Calculated properties

crystal	functional	remark	result
R-3m Bi(0001) on P63/mmc MoS2(0001)	r2SCAN+rVV10	this method failed a lab check: work of separation	work of separation 0.31 J/m²
Fm-3m CoSi2(111) on P-3m1 SrMg2Sb2(0001)	r2SCAN+rVV10	this method failed a lab check: work of separation	work of separation 1.16 J/m²
cubic MnSe(100)/orthorhombic GeSe(001) junction	r2SCAN+rVV10	-	work of separation 0.43 J/m²; minimum distance across the interface d_min 2.68 Å; interface dipole barrier 0.21 eV
C15 NdMg2(100)/tetragonal Cu2CdSiTe4(001) junction	r2SCAN+rVV10	this method failed a lab check: work of separation	work of separation 2.20 J/m²